Within rev-vdW-DF2, monoclinic Cl₆I₂Sn [Cm] is found to have a net magnetic moment μ of 0.00 μ_B/atom. monoclinic C₂NTh₂ [C2/m] was studied in r²SCAN, where its net magnetic moment μ equals 0.00 μ_B/atom. Within r²SCAN, hexagonal Al₂LaRh₃ [P6/mmm] is found to have a net magnetic moment μ of 0.00 μ_B/atom. Within r²SCAN, Ac2Cu2Se [R-3m] is found to have a net magnetic moment μ of 0.00 μ_B/atom. Within r²SCAN, rhombohedral BaS₂Y [R-3m] is found to have a net magnetic moment μ of 0.00 μ_B/atom. Within r2SCAN+rVV10, rhombohedral AcLiPo₂ [R-3m] is found to have a net magnetic moment μ of 0.00 μ_B/atom. Within r2SCAN+rVV10, trigonal BBeFO₃Sn [P3] is found to have a net magnetic moment μ of 0.00 μ_B/atom. tetragonal Cl₆Cs₂CuH [I4/mmm] was studied in r2SCAN+rVV10, where its net magnetic moment μ equals 0.00 μ_B/atom. Within r²SCAN, hexagonal Br₂Cu₂La₂Na [P-6m2] is found to have a net magnetic moment μ of 0.00 μ_B/atom. orthorhombic AgAuH₂S₂ [Cmme] was studied in r2SCAN+D4, where its net magnetic moment μ equals 0.00 μ_B/atom. monoclinic Cr₂NiS₄ [C2/m] was studied in r²SCAN (remark: the magnetic order is undecided), where its net magnetic moment μ equals 0.00 μ_B/atom. tetragonal Ge₂TlY₂ [P4/mbm] was studied in r²SCAN, where its net magnetic moment μ equals 0.00 μ_B/atom. Within r2SCAN+rVV10, Cs3Hg2Cl7 [I4/mmm] is found to have a net magnetic moment μ of 0.00 μ_B/atom. Within r2SCAN+rVV10, tetragonal Ba₂Cl₂N₂Zr [I4/mmm] is found to have a net magnetic moment μ of 0.00 μ_B/atom. Within r2SCAN+rVV10, monoclinic MoO₁₀P₂Ti [C2/c] is found to have a net magnetic moment μ of 0.00 μ_B/atom. Within r²SCAN, monoclinic As₃GeIr [P2₁] is found to have a net magnetic moment μ of 0.00 μ_B/atom. Within r²SCAN, cubic BaIr₄Sb₁₂ [Im-3] is found to have a net magnetic moment μ of 0.00 μ_B/atom. Within r²SCAN, Nb4CoBe [P4/mbm] is found to have a net magnetic moment μ of 0.00 μ_B/atom. Within r²SCAN, NaCa2 [P-3m1] is found to have a net magnetic moment μ of 0.00 μ_B/atom. Within r2SCAN+rVV10, orthorhombic AgNa₂Sb [Cmcm] is found to have a net magnetic moment μ of 0.00 μ_B/atom. Within r²SCAN, orthorhombic Ni₃S₄Tl₂ [Fmmm] is found to have a net magnetic moment μ of 0.00 μ_B/atom. orthorhombic CuKTe₃Zr [Cmcm] was studied in r2SCAN+rVV10, where its net magnetic moment μ equals 0.00 μ_B/atom. monoclinic AlF₄Ga [P2₁/m] was studied in r2SCAN+D4, where its net magnetic moment μ equals 0.00 μ_B/atom. YAuSi [P63/mmc] was studied in r²SCAN, where its net magnetic moment μ equals 0.00 μ_B/atom. Within r2SCAN+rVV10, tetragonal Br₂ClCs [P4/nmm] is found to have a net magnetic moment μ of 0.00 μ_B/atom. hexagonal CuSr [P6₃/mmc] was studied in GGA-PBEsol, where its net magnetic moment μ equals 0.00 μ_B/atom. Within r²SCAN, MoB2 [P63/mmc] is found to have a net magnetic moment μ of 0.00 μ_B/atom. tetragonal Ca₃N₄Zn [P4/mmm] was studied in r²SCAN, where its net magnetic moment μ equals 0.00 μ_B/atom. trigonal ClLaN₂Th [P3m1] was studied in r²SCAN, where its net magnetic moment μ equals 0.00 μ_B/atom. HfNiBi [P63mc] was studied in r²SCAN, where its net magnetic moment μ equals 0.00 μ_B/atom. Within r2SCAN+D4, chalcopyrite AgAlS₂ is found to have a net magnetic moment μ of 0.00 μ_B/atom. Within r²SCAN, orthorhombic Ce₂O₆Th [Immm] is found to have a net magnetic moment μ of 0.00 μ_B/atom.